{"compound": "h-BN", "space_group": "#194", "system": "C-on-B substitution paired with a Mg-on-B substitution (CB–MgB), at the measured lattice, charge -1, spin 1/2, about C1 symmetry, nucleus: B with 3 N at 1.44 to 1.46 Å, 2.48 Å from the atom with the most spin", "method": "HSE06", "remark": "this charge is never the stable one; in a test radical the isotropic part was over 25% off the all-electron value", "¹¹B Fermi contact term A_iso [MHz]": 3.74, "b(¹¹B) (A∥ = a + 2b) [MHz]": 2.81}